Within ωB97X-D3(BJ), gaseous CrO2F⁺ (singlet, cation of: fluorodioxochromium) is found to have a Cr-O distance (center to ligand) of 1.509 Å, a Cr-F distance of 1.667 Å, a F-Cr-O angle of 114 degrees and a O-Cr-O angle of 108 degrees.

gaseous CrOF3⁻ (triplet, anion of: trifluorooxochromium) was studied in ωB97X-D3(BJ), where its Cr-O distance equals 1.570 Å, its Cr-F distance (center to ligand) equals 1.810 Å, its F-Cr-F angle equals 104 degrees and its F-Cr-O angle equals 115 degrees.

Within ωB97X-D3(BJ), gaseous CrO2I2⁻ (doublet, anion of: diiododioxochromium) is found to have a Cr-O distance (center to ligand) of 1.565 Å, a Cr-I distance (center to ligand) of 2.558 Å, a I-Cr-I angle of 102 degrees, a I-Cr-O angle of 109 degrees and a O-Cr-O angle of 118 degrees.

Within ωB97X-D3(BJ), gaseous CrOCl4⁻ (doublet, anion of: tetrachlorooxochromium) is found to have a Cr-O distance of 1.506 Å, a Cr-Cl distance (center to ligand) of 2.242 Å, a smallest Cl-Cr-Cl angle of 86 degrees, a largest Cl-Cr-Cl angle of 151 degrees, a smallest Cl-Cr-O angle of 104 degrees and a largest Cl-Cr-O angle of 105 degrees.

gaseous CrO2⁻ (quartet, anion of: chromium dioxide) was studied in ωB97X-D3(BJ), where its Cr-O distance (center to ligand) equals 1.638 Å and its O-Cr-O angle equals 139 degrees.

Within ωB97X-D3(BJ), gaseous CrO2(NH2)2 (name: diamidodioxochromium) (remark: a structure keeps a stray imaginary mode) is found to have a Cr-O distance (center to ligand) of 1.545 Å, a Cr-N distance (center to ligand) of 1.805 Å, a N-Cr-N angle of 111 degrees, a N-Cr-O angle of 108 degrees and a O-Cr-O angle of 114 degrees.